Q: What does HSE06 give for the (11-20) surface of LiNbO3-type ZnTiO3 (R3c) (ending in 2 O over O, from the bulk band edges)?
A: The VBM depth below vacuum is 8.1 eV.

Q: What does r2SCAN give for the (110) surface of CaC2 (I4/mmm) (ending in CaC2 over CaC2, from the bulk band edges)?
A: The VBM depth below vacuum is 5.2 eV.

Q: What does HSE06 give for the pyrite-type iron diselenide (110) surface (top layer half a layer of Se, then FeSe and Se, from the bulk band edges)?
A: The VBM depth below vacuum is 6.0 eV.

Q: What does HSE06 give for the (010) surface of IrP3O9 (P-1) (ending in half a plane of O over half a plane of Ir, half a plane of O and O, from the bulk band edges)?
A: The VBM depth below vacuum is 8.5 eV.

Task: estimate the HSE06 result for the (11-20) surface of BaSrAs2 (P-62m) (ending in Sr over 2 Sr, from the bulk band edges).
Answer: VBM depth below vacuum 2.4 eV

Task: estimate the HSE06 result for the Ca2O6ScW (001) surface (P2_1/c) (top layer 2 O, then ScW, from the bulk band edges).
Answer: VBM depth below vacuum 3.6 eV

Q: What does r2SCAN give for the PtSnTh (111) surface (F-43m) (top layer Th, then Pt, from the bulk band edges)?
A: The VBM depth below vacuum is 2.6 eV.

Task: estimate the r2SCAN result for the (100) surface of Sr2SnO4 (P42/ncm) (ending in half a plane of O over O, from the bulk band edges).
Answer: VBM depth below vacuum 6.3 eV

Q: What does r2SCAN+rVV10 give for the C14H10Li2O6 (10-3) surface (P2_1/c) (top layer H (out of C2H2O), then H (out of C2H2), C (out of C2H2O4), half a layer of C2H2, C, O (out of C2H2O), LiC, C2H2 (out of C2H2O), C4H4O4 (out of C6H6O4), C, C2HO (out of C2H2O) and LiC, from the bulk band edges)?
A: The VBM depth below vacuum is 5.2 eV.

Q: What does HSE06 give for the (110) surface of Sr2ZrTiO6 (I4/m) (ending in O over ZrTiO2, from the bulk band edges)?
A: The VBM depth below vacuum is 6.8 eV.

Q: What does r2SCAN give for the CdCu2S2Se2Si (201) surface (C2) (top layer Cu, then Se, from the bulk band edges)?
A: The VBM depth below vacuum is 5.2 eV.

Task: estimate the r2SCAN result for the Gd6IrO12 (10-11) surface (R-3) (top layer O, then O and Gd, from the bulk band edges).
Answer: VBM depth below vacuum 5.8 eV